Simulation summary

amorphous HfO2 with 6.7 F per nm², reaction SiMe3(NMe2) → SiMe3* + NMe2* (SiMe3(NMe2) = (dimethylamino)trimethylsilane), 1.19 nm² cell, gas at 10 Pa | transition-state theory on ωB97M-V//r2SCAN+rVV10 (remark: r2SCAN+rVV10 missed its lab check on sticking probabilities; a lower path may exist; one patch of a glass that a learned potential made; the slab has a lower form; with estimated vibrations) | Arrhenius activation energy Ea with the adsorbed state as initial state, T = 250 °C: 1.52 eV | log k (base 10, k in s⁻¹) for the surface reaction from the adsorbed state at 250 °C: -2.2 | log10 of the reverse rate constant in s⁻¹ at 250 °C: 1.8 | log10 of the forward turnover frequency in s⁻¹ at 250 °C, neglecting the reverse reaction: -2.7
clean W(110), reaction Ta(NtBu)(NMe2)3 → Ta(NtBu)(NMe2)2* + NMe2* (Ta(NtBu)(NMe2)3 = (tert-butylimido)tris(dimethylamido)tantalum) at a full inhibitor layer of (dimethylamino)trimethylsilane (bound by SiMe3(NMe2) → SiC5H14N* + ½ H2; 2.0 per nm²), less one molecule per cell,, 1.48 nm² supercell, gas pressure 10 Pa | transition-state theory on rev-vdW-DF2//r2SCAN+rVV10 (remark: not checked against measurements; with estimated vibrations) | Arrhenius activation energy Ea with the adsorbed state as initial state, T = 250 °C: 0.64 eV | log k (base 10, k in s⁻¹) for the surface reaction from the adsorbed state at 250 °C: 6.9 | log10 of the reverse rate constant in s⁻¹ at 250 °C: 6.7 | log10 of the forward turnover frequency in s⁻¹ at 250 °C, neglecting the reverse reaction: 3.6